HSE06+BSE predicts that orthorhombic tridymite (silica) (space group No. 20) (+1% biaxial strain in the (100) plane) has a binding energy of the lowest direct exciton of 1.381 eV and a refractive index at 589 nm with excitons of 1.531. In the lab, unstrained SiO2 (α-quartz, P3121) shows an exciton binding energy of 0.6 eV (single crystal, approximate, absorption edge minus first exciton peak) and a refractive index of 1.5442 (at 589.2 nm).
r²SCAN gives lanthanum tantalate (space group No. 125) an energy of formation of -3.5 eV per atom.